First-principles data

We ran PBEsol ΔSCF on r²SCAN geometries on Zr on Hf's site next to a vacancy of O in monoclinic HfO2 (P21/c) (charge 0, on the O site with 4 Hf at 2.14 to 2.25 Å, atom: Hf with 6 O at 2.05 to 2.21 Å, 2.1 Å from the defect) (remark: such values missed their lab check, which had only other elements; the frozen core may make Hf's shifts 10 to 20% too large) and found that its core-level Hf 4f binding-energy shift (relative to the perfect crystal) is -0.43 eV.